First-principles data

Formula & Symmetry & Case & Functional & Remark & Result \\
\hline
A15 Zr3Au & Pm-3n & -2% biaxial strain in the (110) plane & EAM (force field) & - & E$_{strain}$ 4.669 meV atom⁻¹; average in-plane normal stress (+ tensile, − compressive) -1.690 GPa \\
silica & Ia$\bar{3}$d & (111) biaxial strain, ε = -1.5% & DFT-r2SCAN & - & E$_{strain}$ 2.269 meV atom⁻¹; average in-plane normal stress (+ tensile, − compressive) -1.310 GPa \\
Y$_4$N$_2$STe$_2$ & C2/m & ε_[001] = -0.8%, uniaxial & DFT-PBEsol & - & E$_{strain}$ 0.165 meV atom⁻¹; uniaxial stress σ (positive in tension) -0.206 GPa \\
Sr$_2$InBi$_5$ & Cmmm & shear strain of +4.5% between the [100] and [010] directions & DFT-r2SCAN & doubtful & E$_{strain}$ 5.007 meV atom⁻¹ \\
ZrTiIr & Imma & (001) biaxial strain, ε = +1% & PET-MAD-S 1.6 (machine-learned potential) & - & E$_{strain}$ 1.996 meV atom⁻¹; average in-plane normal stress (+ tensile, − compressive) 1.812 GPa \\
CaScSb$_2$ & I4/mmm & (001) biaxial strain, ε = +2.4% & DFT-HSE06 & doubtful & E$_{strain}$ 9.198 meV atom⁻¹ \\
Cs2MoI3Br3 & P-3m1 & -2% biaxial strain in the (0001) plane & PET-OMat-S (machine-learned potential) & - & E$_{strain}$ 2.585 meV atom⁻¹; average in-plane normal stress (+ tensile, − compressive) -0.518 GPa \\
Ag2PdO2 & Immm & +2% biaxial strain in the (010) plane, other dimensions held & PET-MAD-S 1.6 (machine-learned potential) & - & E$_{strain}$ 5.823 meV atom⁻¹; average in-plane normal stress (+ tensile, − compressive) 3.238 GPa \\